DFT results

| Compound | Space group | Case | Functional | Remark | Result |
|---|---|---|---|---|---|
| RbBiCr4O14 | P21/c | interstitial Bi | r2SCAN with HSE06 band edges | further charges may be stable | number of unpaired electrons (q = +3) 0.00; number of unpaired electrons (q = +2) 1; number of unpaired electrons (q = +1) 2; number of unpaired electrons (q = 0) 3 |
| M'-YTaO4 | P2/c | interstitial Ta | r2SCAN with HSE06 band edges | - | number of unpaired electrons (q = -1) 0.00 |
| Zn2TiO4 | P4322 | interstitial O | r2SCAN with HSE06 band edges | - | number of unpaired electrons (q = +2) 2; number of unpaired electrons (q = +1) 1; number of unpaired electrons (q = 0) 0.00; number of unpaired electrons (q = -1) 1; number of unpaired electrons (q = -2) 0.00 |
| AgAlO2 (silver aluminate) | P63/mmc | substitutional C impurity at the O site | r2SCAN with HSE06 band edges | - | number of unpaired electrons (q = +1) 3; number of unpaired electrons (q = 0) 2; number of unpaired electrons (q = -1) 1 |